DFT results

| Compound | Symmetry | Functional | Bulk modulus [GPa] |
|---|---|---|---|
| W3Rh2Pt | P4/mmm | HSE06 | 330 |